Calculated properties

A substitutional Te impurity at the Br site (Te_{Br}) (site 1 of 2) in AuBr3Cs4 in Cmmm, No. 65 (1/12 substitution) was studied in r²SCAN, where its cell spin magnetic moment equals 1 μ_B.